monoclinic Lu2Nb2O9Si [No. 12] by r²SCAN-L (remark: doubtful: it includes the strain energy of another functional's geometry) -> formation enthalpy -3.06 eV per atom